DFT results

Bi3SbTe6 [C2/m] was studied in r2SCAN+rVV10, where its energy of formation equals -0.23 eV/atom.

Ag1 As1 Se3 [P2₁/c] was studied in r2SCAN+rVV10, where its energy of formation equals -0.10 eV/atom.

Cu1 Fe1 Mn1 O3 [P2₁/m] was studied in r²SCAN, where its energy of formation equals -1.46 eV/atom.

Al1 Ca3 O12 Ti3 Y1 [Pc] was studied in B3LYP, where its energy of formation equals -3.50 eV/atom.

Within r²SCAN, C1 O1 Sc2 [P6₃mc] is found to have an energy of formation of -2.03 eV/atom.

MnGa2Si3 [Pmm2] was studied in r²SCAN, where its energy of formation equals -0.05 eV/atom.

Within r2SCAN+rVV10, Ru2IrO7 [P21/c] is found to have an energy of formation of -1.03 eV/atom.

Pb3In4O12 [R3] was studied in r²SCAN, where its energy of formation equals -1.41 eV/atom.

Ta(BF4)F4 [C2/m] was studied in r²SCAN, where its energy of formation equals -3.25 eV/atom.

Ag4 Co1 S3 [P1̄] was studied in r2SCAN+rVV10, where its energy of formation equals -0.13 eV/atom.

Within r²SCAN, Li1 O2 Ta1 [R3m] is found to have an energy of formation of -2.53 eV/atom.

Ba1 Li1 Nb1 Te4 [I4̄] was studied in r2SCAN+rVV10, where its energy of formation equals -0.94 eV/atom.

Al1 Mo3 O6 [P321] was studied in r²SCAN, where its energy of formation equals -2.20 eV/atom.

Within r2SCAN+rVV10, Ag2 Co1 S3 Zn1 [Pm] is found to have an energy of formation of -0.43 eV/atom.

Mo1 S1 [Pm] was studied in r2SCAN+rVV10, where its energy of formation equals -0.69 eV/atom.

C5 Ca2 Co5 Y3 [P4₂] was studied in r²SCAN, where its energy of formation equals -0.19 eV/atom.

Ir5 Mn8 Ti1 [Cmmm] was studied in r²SCAN, where its energy of formation equals -0.48 eV/atom.

Within r²SCAN, WMo2N6 [P1] is found to have an energy of formation of -0.38 eV/atom.

Lu1 O4 Sb1 [Pnnm] (non-spin-polarized) was studied in r²SCAN, where its energy of formation equals -2.53 eV/atom.

Within r²SCAN, Ge1 W3 [P4₂/nbc] (non-spin-polarized) is found to have an energy of formation of 0.25 eV/atom.

MoCoPd3P5 [P21] was studied in r2SCAN+rVV10, where its energy of formation equals -0.45 eV/atom.

Within r2SCAN+rVV10, GeSbBr8 [P-1] is found to have an energy of formation of -0.59 eV/atom.

Cu1 Na2 O2 [Immm] was studied in r2SCAN+U, where its energy of formation equals -1.27 eV/atom.

Within r²SCAN, SrReO3 [Cmc21] is found to have an energy of formation of -2.17 eV/atom.